- the reaction CCH2CH2CCCHCHC* → CCH2CH2C* + CCHCHC* on Ru(0001): RPBE//rev-vdW-DF2 activation energy (Ea) relative to the adsorbed reactant state 0.68 eV